Computed values

At the DD-PBE0 on HSE06 geometries level, C on O's site next to Y on Al's site in α-Al2O3 (space group R-3c) (charge 0, spin 1, about C1 symmetry, nucleus: Al with 5 O at 1.84 to 2.02 Å and 1 C at 2.10 Å, 2.1 Å from the atom with the most spin) shows a quadrupole coupling eQVzz/h of ²⁷Al of -3.96 MHz and a net spin on the atom (in its Voronoi cell) of 0.058 electrons. According to r2SCAN on HSE06 geometries, the Hf$_\text{Al}$–Hf$_\text{Al}$ complex in wurtzite aluminum nitride (charge +1, spin 1/2, about Cs symmetry, nucleus: Al with 4 N at 1.88 to 1.90 Å, 5.34 Å from the atom with the most spin) has a quadrupole coupling eQVzz/h of ²⁷Al of 1.63 MHz and a net spin on the atom (in its Voronoi cell) of 0.004 electrons.